the third transition state in the aqueous cleavage of the Si-Ge bond of SiH(GeH3)(OH)-GeH3 (a cluster model of SiGe) by NH2O⁻, 3 further explicit waters, etchant at 1 mol/L, associative path; at this point: H transfer by ωB97M-V/SMD//B3LYP-D4 => IAO charge on the central Si atom 1.24 e, charge of the departing Ge atom in the intrinsic atomic orbital basis -0.10 e